Calculated properties

When GeAs2O7 (No. 2) is calculated with r²SCAN+rVV10, averaged at 300 K, the ⟨mh*⟩ is 6.30 m0.